First-principles data

amorphous Al2O3 with 7.2 OH per nm², reaction O-H* + MoOF4 → O-MoOF3* + HF at a full inhibitor layer of bis(dimethylamino)dimethylsilane (bound by SiMe2(NMe2)2 + H* → SiC4H12N* + C2H7N; 1.8 per nm²), 1.11 nm² cell, gas at 10 Pa / transition-state theory on HSE06-D3(BJ)//r2SCAN+rVV10 (remark: not checked against measurements; a higher saddle may lie on the way; one patch of a glass that a learned potential made; the slab has a lower form; with estimated vibrations) / base-10 logarithm of the per-site net rate in s⁻¹ at 250 °C, assuming no competing reactions: 4.2 / base-10 logarithm of the per-site net rate in s⁻¹ at 400 °C, assuming no competing reactions: 4.2 / base-10 logarithm of the per-site net rate in s⁻¹ at 550 °C, assuming no competing reactions: 4.0
m-hafnium dioxide, niobium–vacancy complex (Nb_{Hf}–V_{O}), oxygen site having 3 hafnium neighbours, mean distance 2.08 Å, excess of spin-up over spin-down worth 1 μB at charge +2 and 0 μB at charge +1 / HISS (remark: a lower electronic state was found; such values missed their lab check) / energy released on relaxing charge state +2 from the equilibrium geometry of charge state +1 to its own: 1.16 eV / SHR in charge state +2, from the geometry of charge state +1: 45 / effective vibrational energy ħΩ of the charge +2 state along the +2/+1 configuration coordinate: 21 meV / energy released on relaxing charge state +1 from the equilibrium geometry of charge state +2 to its own: 1.25 eV / SHR in charge state +1, from the geometry of charge state +2: 45 / effective vibrational energy ħΩ of the charge +1 state along the +2/+1 configuration coordinate: 23 meV